{"formula": "HCOOH/Ru(0001) precovered with dmpd at a density of 1.3 nm⁻²", "case": "1.59 nm² cell, dmpd: 2,4-dimethylpentadienyl", "xc": "rev-vdW-DF2", "remark": "this method missed its lab check on clean surfaces; the clean surface's cell may differ in width", "coverage-induced change in adsorption energy from the clean surface (positive if weaker) [eV]": 0.05}